Compound & Case & Functional & Remark & ν̃_harm [cm⁻¹] & Harmonic wavenumber after deuteration (H → D) [cm⁻¹] \\
\hline
α-cristobalite SiO2(101) with 4.9 single silanols per nm² & band of the symmetric Si-C stretch of CH3 bonded to Si (mixed with the symmetric Si-O stretch of O bonded to two Si; motion of the slab's own bonds; one mode per cell) at the reacting site after the step O-H* + SiMe3Cl → O-SiMe2Cl* + CH4, 1.6 nm² cell & r2SCAN+rVV10 & such values missed their lab check in r2SCAN+rVV10; the product may have lower forms; less sure, as it couples to atoms that were held & 644 & 587 \\